Simulation summary

hybrid DFT (HSE06) predicts that the Se_N substitutional at a three-Ga-backed N dangling-bond site near a Si3N4/polar-face Al0.25Ga0.75N interface (1.0 Å into the Al0.25Ga0.75N from interface 2, the N face, (000-1), of Al0.25Ga0.75N against Si3N4) (remark: one site in one model; this method missed its lab check) has a trap energy ET − EV for the +2/+1 transition, with respect to the Al0.25Ga0.75N valence band of 1.05 eV and a trap energy ET − EV for the +1/0 transition, with respect to the Al0.25Ga0.75N valence band of 1.26 eV.
HISS predicts that an Al vacancy near the interface of a SiO2 layer on the polar faces of Al0.25Ga0.75N (5.9 Å into the Al0.25Ga0.75N from interface 1, the metal face, (0001), of Al0.25Ga0.75N against SiO2, at a site bonded to 4 N) (remark: one site in one model; a metastable level in HSE06; a broken-symmetry spin state; the same calculation in HSE06 missed its lab check) has a trap energy ET − EV for the +1/0 transition, with respect to the Al0.25Ga0.75N valence band of 0.92 eV.
TASK gives interstitial H near the interface of Al2O3 on Al0.25Ga0.75N(0001) (0.9 Å into the Al0.25Ga0.75N from interface 2, the N face, (000-1), of Al0.25Ga0.75N against Al2O3, bonded to 1 N at charge +1, bonded to 2 Al at charge -1) (remark: one site in one model; its depth differs with its charge; the same calculation in HSE06 missed its lab check) a trap energy ET − EV for the +1/-1 transition, with respect to the Al0.25Ga0.75N valence band of 2.87 eV.